Calculated properties

When InAl3As4 in Cm (-1% uniaxial strain along [001]) is calculated with PBEsol, the lattice constant a is 13.58 Å, the lattice constant b is 4.102 Å, the lattice constant c is 7.005 Å, the density is 4.285 g/cm³, the mean distance to the nearest neighbour is 2.469 Å and the shortest distance from In to its first shell of neighbours is 2.587 Å. We ran PBEsol on Be3PbO4 in P-62c and found that its electron effective mass is 1.62 m_e. When ordered Cd0.5Zn0.5SnO3 in R3 is calculated with LDA, the theoretical smallest direct gap is 0.968 eV. When Fe14CoNi in Cmmm (+2% biaxial strain in the (001) plane, other dimensions held) is calculated with PBEsol, the mean distance to the nearest neighbour is 2.433 Å, the shortest distance from Co to its first shell of neighbours is 2.421 Å and the longest distance from Co to its first shell of neighbours is 2.473 Å.